Calculated properties

## orthorhombic Sc2GaIn2Sb5 in Imm2, No. 44
DFT-PBE results
hole mass (harmonic mean over directions): 0.433 m_e

## monoclinic ZnMg5O6 in Cm, No. 8
DFT (LDA) results
hole mass (harmonic mean over directions): 2.453 m_e

## hexagonal Cd2Cs2Cl3Br3 in P-6m2, No. 187
DFT-PBE results
hole mass (harmonic mean over directions): 1.030 m_e

## tetragonal KO4Br in I41/a, No. 88
DFT-r2SCAN results
hole mass (harmonic mean over directions): 6.628 m_e